According to r2SCAN, the (0 0 1) surface plane of Cu2ZnSnTeSe3 [#8] has a surface energy per unit area of 0.32 J/m^2. According to r2SCAN, the (11-26) surface of Ti2TaMo2 [R-3m] has a surface energy per unit area of 2.68 J/m^2. At the r2SCAN level, the (0 1 0) surface plane of TlTiWO5F [#46] shows a surface energy per unit area of 0.60 J/m^2. At the r2SCAN level, the (1 1 0) surface plane of PbZrF6 [#67] shows a surface energy per unit area of 0.39 J/m^2. At the r2SCAN level, the (1 1 -1) surface plane of Y4Ga2O9 [#14] shows a surface energy per unit area of 1.24 J/m^2. At the r2SCAN level, the (1 1 0) surface plane of Ba2Rh2Sn [#15] shows a surface energy per unit area of 0.65 J/m^2. At the r²SCAN+rVV10 level, the (0 1 1) surface plane of SbS [#14] shows a surface energy per unit area of 0.19 J/m^2. At the r2SCAN level, the (2 2 -1) surface plane of Ba2GeAs2 [#14] shows a surface energy per unit area of 0.50 J/m^2. At the r2SCAN level, the (01-18) surface plane of Mn2Fe5Al [#166] shows a surface energy per unit area of 2.00 J/m^2. At the r2SCAN level, the (10-10) surface of Zr6CoSb2 [P-62m] (no spin) shows a surface energy per unit area of 1.58 J/m^2. According to r²SCAN+rVV10, the (1 0 1) surface plane of Sn3Si [#115] has a surface energy per unit area of 0.89 J/m^2. At the r²SCAN+rVV10 level, the (1 0 0) surface plane of wittichenite BiCu3S3 shows a surface energy per unit area of 0.58 J/m^2.